Simulation summary

Crystal  Space group  System  Functional  Remark  Result
rhombohedral strontium titanium oxide  R-3c, no. 167  neutral strontium vacancy (V_Sr), 40 atoms per supercell, pure elements as reference  DFT-r2SCAN  -  formation energy 9.6 eV
tetragonal lead titanium oxide  -  arsenic substitutional on titanium (As_Ti), substitution level 1/8  DFT-r2SCAN  -  net spin moment of the cell 1 μB; largest spin moment on one atom 0.162 μB
hexagonal InMg7  P-6m2, no. 187  -  PET-OMAD-S (machine-learned potential)  -  shear modulus (Hill average) 17.63 GPa; Young's modulus (Hill average) 45.66 GPa; elastic constant C11 62.39 GPa; elastic constant C12 26.51 GPa; elastic constant C13 23.44 GPa; elastic constant C33 63.00 GPa
monoclinic BiF5Ni  C2/c, no. 15  lead substitutional on bismuth (Pb_Bi), substitution level 1/4  vdW-DF2  not the ground state  calculated widest gap near the Fermi level 0.694 eV; calculated gap between filled and empty levels 0.000 eV
VPd2Cu  Cmmm  -  DFT (LDA)  -  density of states within about 0.4 eV of the Fermi level 0.873 states/eV per atom
tetragonal dititanium carbide  I4_1/amd, no. 141  nitrogen substitutional on carbon (N_C), substitution level 1/8  DFT-PBEsol  -  density of states within about 0.4 eV of the Fermi level 0.534 states/eV per atom
Pd4As  P-421c  (001) surface, 8.5 Å film  DFT-PBEsol  -  work function 4.8 eV
tetragonal CsKS(100) surface  P4/nmm, no. 129  10.1 Å thick  HSEsol  -  calculated band gap 2.5 eV
monoclinic Cd5SSeTe3  Cm, no. 8  neutral cadmium vacancy (V_Cd) (next to 1 Se and 3 Te), 30 atoms per supercell, pure elements as reference  MACE-MPA-0+D3(BJ) (machine-learned potential)  -  formation energy 1.8 eV
rhombohedral Ag2LaZn(10-10) surface  R-3m, no. 166  7.9 Å thick  optB88-vdW  -  work function 3.5 eV
cubic FeIrTi2(110) surface  Fm-3m, no. 225  4.3 Å thick  DFT-PBEsol  -  density of states within about 0.2 eV of the Fermi level 0.899 states/eV per atom; largest spin moment on one atom 0.000 μB
monoclinic Ag7Al5Y  C2, no. 5  -  DFT-r2SCAN  -  lattice constant a 10.68 Å; lattice constant b 9.137 Å; lattice constant c 5.353 Å
ScW2Al4  I4/mmm  -  DFT-HSE06  -  density of states within about 0.4 eV of the Fermi level 0.328 states/eV per atom
cubic IrNiScTi(110) surface  F-43m, no. 216  8.8 Å thick  DFT (LDA)  -  work function 3.6 eV
orthorhombic AgBr4H2Rb(010) surface  I222, no. 23  12.1 Å thick  HLE16  -  ionization energy 7.8 eV
ScPtPdIn  F-43m  Cd substituting for In, 1 in 8  v2-sregTM  -  density of states within about 0.4 eV of the Fermi level 0.495 states/eV per atom
monoclinic AsIn6P5  C2, no. 5  -  r2SCAN-L  -  hole mass (harmonic mean over directions) 0.137 m_e
triclinic CsH5O8P2  P-1, no. 2  neutral oxygen vacancy (V_O) (site 7 of 8), 32 atoms per supercell, pure elements as reference  vdW-DF-cx  doubtful: it includes the strain energy of another functional's geometry  formation energy 3.6 eV
orthorhombic Pd4Pt5(010) surface  Immm, no. 71  16.5 Å thick  rMS-RPBEl  doubtful: it includes the strain energy of another functional's geometry  surface energy 2.0 J/m²
monoclinic AgS2Y(100) surface  C2, no. 5  13.3 Å thick  DFT-PBEsol  -  electron affinity 4.5 eV
monoclinic Ir4Si4Ta3Zr  Pm, no. 6  niobium substitutional on tantalum (Nb_Ta) (next to 6 Ir, 5 Si and 4 Ta), substitution level 1/6  DFT-HSE06  doubtful: it includes the strain energy of another functional's geometry  substitution energy -0.2 eV
tetragonal AgCu7(110) surface  P4/mmm, no. 123  7.4 Å thick  DFT-PBEsol  -  work function 4.6 eV
MoAl5  P6322  -  DFT-PBEsol  -  density of states within about 0.4 eV of the Fermi level 0.207 states/eV per atom
orthorhombic CsHg2Se4Tl  I222, no. 23  -  PBEsol+D3(BJ)  -  volume 31 Å³ per atom